* Ta(CH3)2Cl adsorbed on Si-terminated TaSi2(10-12): rev-vdW-DF2 (remark: the surface itself rearranges) shortest Ta-Si distance (adsorbate Ta, surface Si) 2.60 Å, shortest adsorbate-surface Ta-Ta bond length 2.95 Å, shortest C-Ta distance (adsorbate C, surface Ta) 2.58 Å, shortest H-Ta distance (adsorbate H, surface Ta) 2.25 Å, shortest Cl-Ta distance (adsorbate Cl, surface Ta) 2.59 Å, maximum Ta–C bond distance in the adsorbate 2.24 Å